Calculations on an O atom (bonded to 3 In; 3.60 Å from the defect) at interstitial H (charge +1; as a hydroxyl; nearest metals In at 2.4 Å, In at 2.7 Å, In at 2.8 Å, In at 2.9 Å and In at 3.7 Å) in amorphous In$_{2}$O$_{3}$ with r2SCAN meta-GGA (remark: such values missed their lab check; a learned potential made the glass) yield a quadrupole coupling C_Q of ¹⁷O of 6.35 MHz and a field-gradient asymmetry η of 0.19.

Calculations on dangling bond on a silicon atom with two Si and one O nearest neighbors, in the vicinity of the HfSiO$_{4}$/Si(001) interface (0.7 Å into the Si from interface 1, the upper (001) face of Si against HfSiO4, total charge 0, reaction: Si-H → bare Si + H in a nearby bond) with r2SCAN + harmonic transition-state theory (remark: one path at one site in one model; only H's modes are counted; no tunnelling; the same calculation in HSE06 missed its lab check) yield a kinetic isotope effect on the forward rate, hydrogen over deuterium (at 125 °C) of 1.8, a kinetic isotope effect on the forward rate, hydrogen over deuterium (at 400 °C) of 1.6, a kinetic isotope effect on the reverse rate, hydrogen over deuterium (at 125 °C) of 1.7 and a kinetic isotope effect on the reverse rate, hydrogen over deuterium (at 400 °C) of 1.5.